layer of SiF adsorbed on the silicon/titanium-terminated (131) face of TiSi2 in the C54 structure (indexed with a < b < c), slab cell with a surface area of 1.11 nm² by RPBE//rev-vdW-DF2 (remark: not checked against measurements) → mean formation energy per adsorbate (14.5 per nm², against HF(g), SiH4(g) and H2(g)) -0.57 eV, mean formation energy per adsorbate (16.3 per nm², against HF(g), SiH4(g) and H2(g)) -0.30 eV
β-Si3N4(0001) with 6.0 F and 6.0 NH per nm², after adsorbing 2.7 HF per nm², removal of one surface atom as NH3(g), 1.50 nm² cell by rev-vdW-DF2//r2SCAN+rVV10 (remark: not checked against measurements; a rebuilt layer, which a real surface needn't reach; an upper bound) → removal energy (at the easiest site found, with any ligands taken from the surface) 6.79 eV
aqueous cleavage of the Si-O bond of Si(OH)3-OB(OH)3⁻ (a cluster model of borosilicate glass) by acid hydrolysis with H3O⁺, 3 additional explicit H₂O, etchant at 1 mol L⁻¹, associative reaction path by LC-ωPBE-D3(BJ)/SMD//B3LYP-D4 (remark: this method missed its lab check; the change with temperature is unreliable) → log10 of the Eyring rate per bond in s⁻¹ (80 °C, 1 mol/L of etchant) 3.6, log10 of the Eyring rate per bond in s⁻¹ (160 °C, 1 mol/L of etchant) 3.5
clean (111) facet of Pt, reaction HfCpCl3 → C5H4Cl3Hf* + H* (by C-H scission; HfCpCl3 = trichloro(cyclopentadienyl)hafnium), supercell area 1.07 nm², p_gas = 10 Pa by transition-state theory on rev-vdW-DF2//r2SCAN+rVV10 (remark: this method missed its lab check on sticking probabilities; its electronic state is in doubt; with estimated vibrations) → log10 of the rate constant of the reaction from the adsorbed state in s⁻¹ (250 °C) 6.5
Ga2O3 in the amorphous phase, O atom (bonded to 3 Ga at 1.84 to 2.01 Å), defect-free quenched configuration #4 by HSE06 on r2SCAN geometries (remark: such values missed their lab check; a learned potential made the glass) → quadrupole coupling C_Q of ¹⁷O 5.93 MHz
uncovered (111) face of copper, O atom (in MoO2; bonded to Mo) of the adsorbed product of the step MoO2Cl* → MoO2* + Cl* (earlier: MoO2Cl2 dissociates at its bond to Cl), coverage = 1.14/nm2 by r2SCAN ΔSCF on r2SCAN+rVV10 geometries (remark: not checked against measurements; the product may have lower forms) → core-level O 1s binding-energy shift (relative to O bonded to Mo in gaseous MoO2Cl2, after adding the adsorbate-free surface's work function) -4.43 eV, initial-state part of the O 1s shift (relative to O bonded to Mo in gaseous MoO2Cl2, after adding the adsorbate-free surface's work function) -1.51 eV, final-state (screening) part of the O 1s shift (relative to O bonded to Mo in gaseous MoO2Cl2, after adding the adsorbate-free surface's work function) -2.92 eV
bare (100)-oriented TiN surface, ordered monolayer of the phosphonic acid C12H11O3P (R-PO(OH)2 → RPO3H* + ½ H2, R = biphenyl-4-yl), areal density 3.74 nm⁻², 1-molecule supercell by r2SCAN+rVV10 on rev-vdW-DF2 geometries (remark: not checked against measurements) → reaction energy per molecule (from the uncoated surface and the gas, negative if favourable) -4.09 eV, work function of the uncoated surface 2.79 eV
wurtzite AlN with 16.7% Mg and 16.7% Zr on the cation sublattice, (0001) film, equibiaxial strain +1%, one SQS realization, cell contents Al32Mg8Zr8N48 by HSE06 on r2SCAN+rVV10 geometries (remark: this method missed its lab check) → theoretical band gap (counting any defect levels) 3.06 eV
wurtzite polymorph of AlN with P substituting for 4.17 of every 100 anions, no external stress, supercell composition Al48P2N46 by DFT-HSE06 (remark: the same calculation in r2SCAN+rVV10 missed its lab check) → electromechanical coupling kt² 6.8 %
amorphous indium gallium zinc oxide with an atomic ratio of In:Ga:Zn = 1:3:2, O atom (bonded to 2 Ga and 1 Zn; 3.04 Å from the defect) at an O vacancy holding two H (charge 0; as two H on metals; the missing O was bonded to 2 Ga and 1 Zn; nearest metals Ga at 1.7 Å, Zn at 2.0 Å, Ga at 2.0 Å, Ga at 3.1 Å and In at 3.4 Å) by HSE06 on r2SCAN geometries (remark: such values missed their lab check; a learned potential made the glass) → quadrupole coupling C_Q of ¹⁷O 5.82 MHz
gas-phase dissociation SiH2(NHMe2)⁺ → SiH2⁺ + HNMe2 by ωB97M-V//ωB97X-D3(BJ) (remark: not checked against measurements) → dissociation energy at 0 K 3.63 eV
a-InGaZnO4 (cooling rate 3 K/ps), O atom (bonded to 2 Ga and 2 Zn at 1.85 to 2.13 Å), defect-free quenched configuration #5 by DFT-r2SCAN (remark: such values missed their lab check; a learned potential made the glass) → quadrupole coupling C_Q of ¹⁷O -3.44 MHz, field-gradient asymmetry η 0.50
gas-phase reaction e + CuBr → Br⁺ + Cu + 2e by B2GP-PLYP-D3(BJ)//ωB97X-D3(BJ) (remark: not checked against measurements; includes a large, rough spin-orbit shift) → thermochemical threshold energy at 0 K 14.88 eV
the bcc Mo(110) / 4 atomic planes of bcc Nb(110) / bcc Mo(110) junction, listed from the bottom up, strained by up to 3.1%, close-packed rows parallel by DFT-r2SCAN (remark: an idealized interface) → interlayer spacing (between the Nb and the upper Mo) 2.28 Å, shortest Nb-Mo distance (between the Nb and the upper Mo) 2.78 Å
gas-phase ligand exchange between MoO2I2 and SiH(CH3)3 to form MoH(O)2I and SiI(CH3)3 by transition-state theory with Eckart tunneling on PW6B95-D3(BJ)//ωB97X-D3(BJ) (remark: not checked against measurements) → log10 of the rate constant in cm³ molecule⁻¹ s⁻¹ (100 °C, high-pressure limit) -26.0, log10 of the rate constant in cm³ molecule⁻¹ s⁻¹ (200 °C, high-pressure limit) -23.7, log10 of the rate constant in cm³ molecule⁻¹ s⁻¹ (300 °C, high-pressure limit) -22.2, log10 of the rate constant in cm³ molecule⁻¹ s⁻¹ (400 °C, high-pressure limit) -21.1
Si–O bond cleavage in Si(OSiH3)F2-OSiH3 (a cluster model of SiO2) by HF2⁻ in aqueous solution, 3 additional explicit water molecules, 1 M etchant, associative pathway, not the lowest path found by PBE0-D3(BJ)/SMD//B3LYP-D4 (remark: this method missed its lab check) → Gibbs energy barrier at 25 °C (largest rise from the reactants or any minimum reached first) 40.0 kJ/mol